formula & symmetry & system & functional & remark & VBM depth below vacuum [eV] \\
\hline
orthorhombic TaBa3As3O (001) surface & Pnma & top layer Ba3As, then 2 As, from the bulk band edges & HSE06 & - & 3.52 \\
orthorhombic InSr3P3 (001) surface & Pnma & top layer Sr, then Sr and P, from the bulk band edges & HSE06 & - & 2.56 \\
monoclinic C5H10ErNO8 (101) surface & P21 & top layer O (out of NO2), then 2 O (out of C2H5O2), a half-occupied layer of H, C, C2H5 (out of C2H5O2), NO (out of NO2) and 2 O, from the bulk band edges & r2SCAN+rVV10 & 4f levels left out & 7.80 \\
tetragonal BeZnSe2 (001) surface & P-4m2 & top layer a half-occupied layer of Zn, then Se, from the bulk band edges & HSE06 & - & 5.66 \\
tetragonal yttrium orthovanadate (YVO4) & I41/amd & (101) slab, top layer Y, then 2 O, from the bulk band edges & HSE06 & - & 6.73 \\
SrCo(AsO4)(OH) & P212121 & (110) surface, ending in O over O, Sr and AsO2, from the bulk band edges & r2SCAN+U & - & 6.33 \\
rhombohedral TiSc2CaO6 (11-20) surface & R3 & top layer 2 O, then O, from the bulk band edges & HSE06 & - & 7.16 \\
orthorhombic titanyl sulfate (TiO(SO4)) & Pnma & (101) slab, top layer O, then 2 O and S, from the bulk band edges & r²SCAN & - & 8.99 \\
thortveitite-type indium disilicate (001) surface & - & top layer a half-occupied layer of In, then 2 O, from the bulk band edges & r²SCAN & - & 8.14 \\
orthorhombic ordered Ba1.5Ca0.5Sn (110) surface & Ibam & top layer Sn, then Ba, from the bulk band edges & HSE06 & - & 2.87 \\
PrTeCl & P4/nmm & (101) surface, ending in Te over Cl, from the bulk band edges & HSE06 & 4f levels left out & 5.98 \\
GeNTe & C2/m & (001) surface, ending in N over N, from the bulk band edges & HSE06 & - & 4.13 \\
CaMg5Se6 & C2/m & (131) surface, ending in CaMg5Se5 over Se, from the bulk band edges & HSE06 & - & 5.46 \\
Aurivillius-phase barium bismuth tantalate (001) surface & I4/mmm & top layer 2 O, then Ta, from the bulk band edges & HSE06 & - & 7.36 \\
monoclinic SrBa2TeO6 (11-1) surface & C2/m & top layer O, then 2 Ba, from the bulk band edges & HSE06 & - & 5.20 \\
monoclinic Sr3Cu3P4O16 (100) surface & C2/c & top layer Cu, then O, from the bulk band edges & HSE06 & - & 7.49 \\